Computed values

crystal	symmetry	system	method	remark	result
amorphous Ga-Zn oxide (Ga:Zn = 1:5)	-	11 O atoms (those within 4 Å of the defect) at an O vacancy (charge 0; the missing O was bonded to 4 Zn; nearest metals Zn at 1.3 Å, Zn at 1.7 Å, Zn at 1.8 Å, Zn at 2.9 Å and Zn at 3.5 Å)	r2SCAN	not checked against measurements; a learned potential made the glass	average initial-state O 1s core-level binding energy shift relative to the same atoms in the defect-free structure -0.08 eV
SiH₃(NiPr₂)/Cu(100), clean surface	-	coverage 0.99 per nm², reacted: split into SiC6H16N (on Cu) and H (on Cu), 1 Si-H bond opened	rev-vdW-DF2	the same calculation in r2SCAN+rVV10 missed its lab check; other products may be lower	E_ads for reactive adsorption from the gas phase (negative if exothermic) -1.36 eV
ruthenium	Fm3̄m, #225	compression ∥ [110], all other σij = 0	r2SCAN	-	Ru–Ru bond length (most elongated bond, 0% compressive strain) 2.676 Å; Ru–Ru bond length (most elongated bond, 0.8% compressive strain) 2.676 Å; Ru–Ru bond length (most elongated bond, 2% compressive strain) 2.676 Å; Ru–Ru bond length (most elongated bond, 4% compressive strain) 2.679 Å; Ru–Ru bond length (most elongated bond, 6% compressive strain) 2.681 Å
monoclinic HfO2	P21/c	C on O's site next to La on Hf's site, on the O site with 3 Hf neighbours at a mean 2.08 Å, net spin 2 μB at charge +1 and 1 μB at charge 0, in a metastable form at charge 0	HISS	it has rearranged away from the named sites; one charge is never the lowest (negative U); such values missed their lab check	PL FWHM (0 K, electron capture, initial charge +1) 0.47 eV
amorphous indium zinc oxide with an atomic In:Zn ratio of 5:1	-	In atom (neighbours O at 2.06, 2.06, 2.17 and 2.17 Å; H at 1.87 Å; nearest metal Zn at 3.07 Å; 1.87 Å from the defect) at interstitial H (charge -1; as H on metal; nearest metals In at 1.9 Å, In at 2.0 Å, In at 2.8 Å, Zn at 3.0 Å and In at 3.2 Å)	HSE06 ΔSCF on r²SCAN geometries	not checked against measurements; a learned potential made the glass; usually not the lowest form at this charge; includes a lasting rearrangement of the glass; without the cell's charged background, about 0.2 eV higher per unit of positive charge	ΔBE(In 3d) relative to the In mean in the defect-free film -0.22 eV
bond-breaking step that turns adsorbed HN(CH₃)₂ into adsorbed CH₃NHCH₂ plus hydrogen adatom on Co/Si-terminated CoSi₂(110)	-	-	RPBE//rev-vdW-DF2	-	Ea from the adsorbed reactant 1.17 eV; saddle-point energy with respect to the gaseous reactant 0.66 eV
OsAl	Pm3̄m, #221	unsupported nanowire of diameter 0.99 nm with its axis along [110], made, 24-atom Al₁₂Os₁₂ repeat unit	r2SCAN	partly reconstructed from the ideal cut	g(EF), electronic density of states per atom at the Fermi level 0.224 states/(eV atom)
ZrSe₂ monolayer supported on a polar α-In₂Se₃-like Ga₂Se₃ monolayer	-	1×1 polar layer strained to the 1×1 ZrSe₂ lattice, with its polarization and tetrahedrally coordinated side toward the overlayer	rev-vdW-DF2	not checked against measurements; rough, as the gap is nearly or fully closed	electrostatic potential difference (top vacuum minus bottom vacuum) 0.725 V
alpha-alumina	R3̄c, #167	Y_Al-F_O associate, charge 0, spin 1/2, about C1 symmetry, nucleus: Al with 6 O at 1.77 to 2.00 Å, 3.6 Å from the atom with the most spin	HSE06	this charge is never the stable one; the isotropic part lacks core polarization	smallest-magnitude principal value of the ²⁷Al hyperfine tensor 28.8 MHz; intermediate-magnitude principal value of the ²⁷Al hyperfine tensor 29.0 MHz; largest-magnitude principal component of A(²⁷Al) 33.1 MHz
wurtzite aluminum nitride	P6₃mc, #186	Os_Al, spin state with total moment 3 μB for defect charge -2 and 2 μB for defect charge -3	r2SCAN	such energies were too low in their lab check	vertical photoionisation energy for electron release from charge state -3 1.20 eV; Eem^vert (h⁺ capture, initial q = -3) 3.71 eV
clean Al(110) surface after addition of 1.1 Cl/nm²	-	recoil ejection of Cl from the surface, single trajectory, topmost Cl bonded to 1 surface Al atom and given 4.867 eV of kinetic energy along the outward normal, 0.90 nm² supercell, T = 0 K	r²SCAN molecular dynamics	the fragment may still share charge with the slab where its flight was stopped	E⊥(Cl) at t = 10.24 fs 4.10 eV; E⊥(Cl) at t = 22.39 fs 3.04 eV; E⊥(Cl) at t = 36.6 fs 2.19 eV; E⊥(Cl) at t = 50.4 fs 1.66 eV; E⊥(Cl) at t = 69.62 fs 1.21 eV; E⊥(Cl) at t = 91.81 fs 0.95 eV
cluster-model (Si10, H-capped, (100)-like) edge SiF₂-Si bond under oxidation by H₂O₂ with HCl in aqueous solution	-	microsolvated by 3 additional waters, 1 M etchant with its components preassociated, oxidation via a stepwise route	ωB97M-V/SMD//B3LYP-D4	this method missed its lab check	relative electronic energy of the pre-reactive complex (separated reactants set to zero) -20.7 kJ/mol; electronic energy of the first saddle point (Si–O bond making with H transfer) relative to the separated-reactant asymptote -8.5 kJ/mol; relative electronic energy of the adduct intermediate (separated reactants set to zero) -10.8 kJ/mol; electronic energy of the second transition state relative to the separated reactants (2 Si-O bonds form, Si-Si breaks, O-O breaks and H transfer) 12.3 kJ/mol; relative electronic energy of the product complex (separated reactants set to zero) -557.6 kJ/mol